First-principles data

Hf5Rh4Cu in P4/mmm, (110) surface, 4.6 Å film by r2SCAN → calculated band gap 0.00 eV
Cu₂I₃ in Cc, (010) surface plane, 6.1 Å thin film by r2SCAN → mean distance to the nearest neighbour 2.505 Å, distance between the film's outermost nuclei 4.341 Å, shortest distance between two atoms 2.480 Å
MoSSe in R3m, freestanding sheet, 1 monolayer by LDA (remark: doubtful) → hole mass (harmonic mean over directions) 0.643 m_e
ZrTeS4 in C2/m by PET-MAD-S 1.6+D3(BJ) (machine-learned potential) → bulk modulus 32 GPa
SrCaHf₂O₆ in Imm2, point defect Hᵢ[0], 30-atom supercell by r2SCAN+rVV10 → calculated widest gap near the Fermi level 4.802 eV, calculated gap between filled and empty levels 0.000 eV
Rh₂PtIn in P4/mmm, point defect Rh_In[0], 32-atom supercell by HSE06 → density of states within about 0.4 eV of the Fermi level 0.605 states/eV per atom
USeO5 in P21/m, sheet, 2 layers by r2SCAN+D3(BJ) → cleavage energy 0.44 J/m2
Nb₅Sn in Cmmm, (100) surface plane, 4.6 Å thin film by PBEsol → surface energy 2.07 J/m2
ScNbCo₄ in F4̄3m, point defect V_Sc[0], 24-atom supercell by PBEsol+DMFT → largest lasting moment of a d shell in the paramagnet 0.358 μB, largest instantaneous moment of a d shell 1.768 μB
stannite Cu₂ZnGeTe₄, substitutional vanadium impurity at the Ge site, 1-in-5 replacement by r2SCAN+rVV10 (remark: doubtful: it includes the strain energy of another functional's geometry) → substitution energy -0.32 eV
MgPbSSe in P6̄m2, (112̄0) surface plane, 10.0 Å thin film by SCAN → ionization potential 5.36 eV
Pt4NiCuAl9 in P1, neutral Al vacancy (site 5 of 9), 45-atom cell, from the pure elements by optB88-vdW (remark: doubtful: it includes the strain energy of another functional's geometry) → formation energy 2.25 eV
davemaoite (monocalcium silicate) in Pm3̄m, point defect H_O, 1-in-24 replacement by PBEsol+D3(BJ) → calculated widest gap near the Fermi level 3.271 eV, calculated gap between filled and empty levels 0.000 eV
PrPd2Si2 in I4/mmm, Li substituting for Pd, 25% Li by PBEsol (remark: not the ground state) → mean distance from the doped site to its 4 nearest neighbours 2.483 Å
Ti₅Ru₄Zn in P4/mmm, point defect V_Ru[0] (site 2 of 2), 40-atom supercell by HSE06 → density of states within about 0.4 eV of the Fermi level 0.315 states/eV per atom
MnHgTe₂ in R3̄m, point defect Al_Hg, 1-in-7 replacement by PBEsol+DMFT → largest lasting moment of a d shell in the paramagnet 3.307 μB, largest instantaneous moment of a d shell 3.504 μB
Cs₂Hg₃Ge₂S₈ in P1̄, (001) surface plane, 8.5 Å thin film by TM (remark: doubtful: it includes the strain energy of another functional's geometry) → surface energy 0.37 J/m2
InGa₅Te₃Se₃ in Cm, freestanding sheet, 1 monolayer by LDA → calculated band gap 1.68 eV
anhydrous calcium sulfate in I4₁/a, point defect V_Ca[0], relative to the pure elements, supercell of 24 atoms by MACE-MPA-0 (machine-learned potential) → formation energy 9.88 eV
Bi₄Sb₂SeTe₈, point defect V_Bi[0] (next to 2 Se and 4 Te) in a sheet, 30-atom supercell by MS1 (remark: doubtful: the cell, or its vacuum, may be too small for this result) → work function 5.29 eV
PdNi2Al3 in P4/mmm, (110) surface, 6.2 Å film by HSE06 (remark: doubtful: it includes the strain energy of another functional's geometry) → surface energy 1.60 J/m2
Sr₂Rh₄ZnGa₃ in C222, point defect Sn_Ga (4-fold site), 1-in-9 replacement by BEEF-vdW → substitution energy 0.14 eV
Mg₂CdSc₃Ta₃ in Fmm2 by PBEsol → mean distance from Cd to its 12 nearest neighbours 3.101 Å
Nb2W in I4/mmm, (001) surface, 4.9 Å film by LDA (remark: doubtful: it includes the strain energy of another functional's geometry) → surface energy 2.78 J/m2
Sc₈As₃SeS₄ in R3̄m by r2SCAN → lattice constant a 7.563 Å, lattice constant c 18.49 Å
PtSn₂ in P2₁/c, (010) surface plane, 13.1 Å thin film by r2SCAN+SOC → work function 4.25 eV
La₂Cu₆P₃ in P6̄2m, (101̄0) surface plane, 18.5 Å thin film by r2SCAN → mean distance to the nearest neighbour 2.450 Å, distance between the film's outermost nuclei 17.12 Å, shortest distance between two atoms 2.264 Å
Np₂Pt₂In in P4/mbm by r2SCAN-L → magnetic moment 1.45 μB/atom
HfTaC₂ in P4/nmm, (101) surface plane, 9.0 Å thin film by r2SCAN+SOC → work function 4.30 eV
Sc₆Cu₅Zn in Cmmm, (010) surface plane, 6.8 Å thin film by r2SCAN → surface energy 1.44 J/m2
Pt₇Sn₃ in C2/m by r2SCAN → density of states within about 0.2 eV of the Fermi level 0.240 states/eV per atom
Ir₄Al, thin film exposing the (100) face, around 9 Å thick, {310} surface in the parent cubic setting, substitutional Cu on the outermost Ir sites by r2SCAN → density of states within about 0.2 eV of the Fermi level 0.775 states/eV per atom